Ba₂Fe₁₃O₂₂ (Cmce); N12-SX; magnetic moment 1.6 μB/atom
FeNiPt6 (I4/mmm); r2SCAN; magnetic moment 0.8 μB/atom